Simulation summary

MAX-phase GaV₂C, +1% biaxial strain in the (0001) plane; r2SCAN; lattice constant a: 2.947 Å; lattice constant c: 12.69 Å; density: 6.393 g/cm³; mean distance to the nearest neighbour: 2.186 Å; shortest distance from Ga to its first shell of neighbours: 2.693 Å; longest distance from Ga to its first shell of neighbours: 2.947 Å; vs experimental value: unstrained GaV2C (MAX phase, P63/mmc): a = 2.93, c = 12.84 Å; unstrained GaV2C (P63/mmc): density 6.39 g/cm³ (theoretical density from lattice parameters)